O vacancy near the interface between amorphous SiO2 and monolayer MoS2, SiO2 on top, 3.2 Å into the amorphous SiO2 from interface 1, total charge +1, reaction: Si-H-Si → Si-Si + H on a nearby anion
functional: HISS + transition-state theory with a kT/h prefactor
remark: one path at one site in one model; not checked against measurements
log₁₀ of the forward reaction rate (s⁻¹) including zero-point energy at 125 °C: -16.6
log₁₀ of the forward reaction rate (s⁻¹) including zero-point energy at 400 °C: -4.3

Ga DB backed by three As atoms near the In0.5Ga0.5As(110)/Al2O3 interface, 0.8 Å into the In0.5Ga0.5As from interface 2, the lower (110) face of In0.5Ga0.5As against Al2O3, total charge 0, reaction: Ga-H → bare Ga + H in a nearby bond
functional: HSE06 + transition-state theory with a kT/h prefactor
remark: one path at one site in one model; the bonds that change differ from those named; not checked against measurements
log₁₀ of the forward reaction rate (s⁻¹) including zero-point energy at 125 °C: -5.9
log₁₀ of the forward reaction rate (s⁻¹) including zero-point energy at 400 °C: 2.0

a Ge dangling bond (backed by two Si and one Ge) near the interface of SiO2 on relaxed Si0.5Ge0.5(001), 1.4 Å into the Si0.5Ge0.5 from interface 1, total charge 0, reaction: Ge• + H2O → Ge-OH + H
functional: r²SCAN+rVV10 + transition-state theory with a kT/h prefactor
remark: one path at one site in one model; the released atom ends up bonded, not free; more than one step, with one saddle converged; not checked against measurements
log₁₀ of the forward reaction rate (s⁻¹) including zero-point energy at 125 °C: -4.1
log₁₀ of the forward reaction rate (s⁻¹) including zero-point energy at 400 °C: 3.1
base-10 logarithm of the reverse rate constant (s⁻¹) including zero-point energy at 125 °C: 3.6
base-10 logarithm of the reverse rate constant (s⁻¹) including zero-point energy at 400 °C: 7.6

carbon dangling bond back-bonded to three silicon atoms near the interface of SiO2 on the polar basal faces of 4H-SiC (model #3), 0.8 Å into the 4H-SiC from interface 2, the C face, (000-1), of 4H-SiC against SiO2, total charge 0, reaction: C-H → bare C + H on a nearby anion
functional: r²SCAN + transition-state theory with a kT/h prefactor
remark: one path at one site in one model; the same calculation in HSE06 missed its lab check
log₁₀ of the forward reaction rate (s⁻¹) including zero-point energy at 125 °C: -24.8
log₁₀ of the forward reaction rate (s⁻¹) including zero-point energy at 400 °C: -9.1

three-coordinated Ge defect (2 × Ge, 1 × O neighbors) near the interface of Ge(001) with Al2O3, 0.9 Å into the Ge from interface 1, the upper (001) face of Ge against Al2O3, total charge 0, reaction: Ge• + HF → Ge-F + H
functional: RPBE + transition-state theory with a kT/h prefactor
remark: one path at one site in one model; the released atom ends up bonded, not free; a carrier stays in the bands, so the reacting atoms have another charge; not checked against measurements
log₁₀ of the forward reaction rate (s⁻¹) including zero-point energy at 125 °C: 2.7
log₁₀ of the forward reaction rate (s⁻¹) including zero-point energy at 400 °C: 7.1

silicon dangling bond back-bonded to three silicon atoms near the interface of HfO2 with Si(001), 0.7 Å into the Si from interface 2, the lower (001) face of Si against HfO2, total charge 0, reaction: Si-H + NH3 → Si-NH2 + H2
functional: r²SCAN + transition-state theory with a kT/h prefactor
remark: one path at one site in one model; an end point may not be fully relaxed; more than one step, with one saddle converged; not checked against measurements
log₁₀ of the forward reaction rate (s⁻¹) including zero-point energy at 125 °C: -0.7
log₁₀ of the forward reaction rate (s⁻¹) including zero-point energy at 400 °C: 5.1

O vacancy near the o-Hf0.5Zr0.5O2(100)/a-SiO2 interface, 0.3 Å into the orthorhombic Hf0.5Zr0.5O2 from interface 2, total charge 0, reaction: the O vacancy + H2 → 2 H on its cations
functional: r²SCAN+rVV10 + transition-state theory with a kT/h prefactor
remark: one path at one site in one model; may include a change elsewhere in the stack; not checked against measurements
log₁₀ of the forward reaction rate (s⁻¹) including zero-point energy at 125 °C: 0.3
log₁₀ of the forward reaction rate (s⁻¹) including zero-point energy at 400 °C: 5.7
base-10 logarithm of the reverse rate constant (s⁻¹) including zero-point energy at 125 °C: -3.8
base-10 logarithm of the reverse rate constant (s⁻¹) including zero-point energy at 400 °C: 3.3

Ga DB backed by three N atoms near the GaN(1-100)/SiO2 interface, 0.7 Å into the GaN from interface 2, total charge 0, reaction: Ga• + HF → Ga-F + H
functional: r²SCAN + transition-state theory with a kT/h prefactor
remark: one path at one site in one model; an end point may not be fully relaxed; more than one step, with one saddle converged; not checked against measurements
log₁₀ of the forward reaction rate (s⁻¹) including zero-point energy at 125 °C: -1.5
log₁₀ of the forward reaction rate (s⁻¹) including zero-point energy at 400 °C: 4.6
base-10 logarithm of the reverse rate constant (s⁻¹) including zero-point energy at 125 °C: 5.4
base-10 logarithm of the reverse rate constant (s⁻¹) including zero-point energy at 400 °C: 8.7

interfacial Ge dangling bond (Si₂Ge back-bonds) at SiO2 on unstrained Si0.25Ge0.75(001), 0.9 Å into the Si0.25Ge0.75 from interface 1, total charge 0, reaction: Ge-H + H2O → Ge-OH + H2
functional: HSE06 + transition-state theory with a kT/h prefactor
remark: one path at one site in one model; the reactants have a lower arrangement; not checked against measurements
log₁₀ of the forward reaction rate (s⁻¹) including zero-point energy at 125 °C: -9.6
log₁₀ of the forward reaction rate (s⁻¹) including zero-point energy at 400 °C: -0.2

O vacancy near the amorphous SiO2/β-Ga2O3(-201) interface, 5.1 Å into the amorphous SiO2 from interface 1, total charge 0, reaction: Si-Si + H2 → Si-H + H-Si
functional: HISS + transition-state theory with a kT/h prefactor
remark: one path at one site in one model; the reactants have a lower arrangement; not checked against measurements
log₁₀ of the forward reaction rate (s⁻¹) including zero-point energy at 125 °C: -11.8
log₁₀ of the forward reaction rate (s⁻¹) including zero-point energy at 400 °C: -1.5

threefold-coordinated Si atom (Si_2O≡Si•) near the interface of La-doped HfO2/SiO2 on Si(001), 0.5 Å into the Si from interface 1, the upper (001) face of Si against SiO2, total charge 0, reaction: Si-H → bare Si + H in a nearby bond
functional: HISS + transition-state theory with a kT/h prefactor
remark: one path at one site in one model; the same calculation in HSE06 missed its lab check
log₁₀ of the forward reaction rate (s⁻¹) including zero-point energy at 125 °C: -26.8
log₁₀ of the forward reaction rate (s⁻¹) including zero-point energy at 400 °C: -10.3
base-10 logarithm of the reverse rate constant (s⁻¹) including zero-point energy at 125 °C: 4.7
base-10 logarithm of the reverse rate constant (s⁻¹) including zero-point energy at 400 °C: 8.3

O vacancy near the Al2O3/4H-SiC(0001) interface, 2.9 Å into the amorphous Al2O3 from interface 1, the Si face, (0001), of 4H-SiC against Al2O3, total charge +1, reaction: H in the O vacancy → the vacancy + H on a nearby anion
functional: HSE06 + transition-state theory with a kT/h prefactor
remark: one path at one site in one model; not checked against measurements
log₁₀ of the forward reaction rate (s⁻¹) including zero-point energy at 125 °C: -14.3
log₁₀ of the forward reaction rate (s⁻¹) including zero-point energy at 400 °C: -2.9
base-10 logarithm of the reverse rate constant (s⁻¹) including zero-point energy at 125 °C: -0.1
base-10 logarithm of the reverse rate constant (s⁻¹) including zero-point energy at 400 °C: 5.4

near-interface As-Ga3 dangling bond for HfO2 on GaAs(110), 1.2 Å into the GaAs from interface 2, the lower (110) face of GaAs against HfO2, total charge 0, reaction: As-H → bare As + H in a nearby bond
functional: RPBE + transition-state theory with a kT/h prefactor
remark: one path at one site in one model; the bonds that change differ from those named; not checked against measurements
log₁₀ of the forward reaction rate (s⁻¹) including zero-point energy at 125 °C: -1.0
log₁₀ of the forward reaction rate (s⁻¹) including zero-point energy at 400 °C: 4.9
base-10 logarithm of the reverse rate constant (s⁻¹) including zero-point energy at 125 °C: -1.1
base-10 logarithm of the reverse rate constant (s⁻¹) including zero-point energy at 400 °C: 4.9

V_O near the m-HfO2(001)/a-SiO2 interface, 0.6 Å into the amorphous SiO2 from interface 1, total charge +2, reaction: H in the O vacancy + H on a nearby anion → the vacancy + H2
functional: r²SCAN + transition-state theory with a kT/h prefactor
remark: one path at one site in one model; not checked against measurements
log₁₀ of the forward reaction rate (s⁻¹) including zero-point energy at 125 °C: 6.1
log₁₀ of the forward reaction rate (s⁻¹) including zero-point energy at 400 °C: 9.1
base-10 logarithm of the reverse rate constant (s⁻¹) including zero-point energy at 125 °C: -5.5
base-10 logarithm of the reverse rate constant (s⁻¹) including zero-point energy at 400 °C: 2.3

V_O near the GeO2/Ge(001) interface, 1.9 Å into the amorphous GeO2 from interface 1, total charge +1, reaction: Ge-H-Ge → Ge-Ge + H on a nearby anion
functional: r²SCAN + transition-state theory with a kT/h prefactor
remark: one path at one site in one model; not checked against measurements
log₁₀ of the forward reaction rate (s⁻¹) including zero-point energy at 125 °C: -6.2
log₁₀ of the forward reaction rate (s⁻¹) including zero-point energy at 400 °C: 1.8

intact Ge–O bond near the interface between HfO2 and Ge(001), 0.0 Å into the Ge from interface 1, the upper (001) face of Ge against HfO2, total charge 0, reaction: Ge-O + H2 → Ge-H + H-O
functional: HSE06 + transition-state theory with a kT/h prefactor
remark: one path at one site in one model; the bonds that change differ from those named; an end point may not be fully relaxed; the path dips below its start; not checked against measurements
log₁₀ of the forward reaction rate (s⁻¹) including zero-point energy at 125 °C: -7.8
log₁₀ of the forward reaction rate (s⁻¹) including zero-point energy at 400 °C: 0.9